{"compound": "rhombohedral germanium monotelluride", "system": "C at an interstitial site", "method": "r²SCAN+rVV10", "d_min(C–Ge), q = -2 [Å]": 2.03}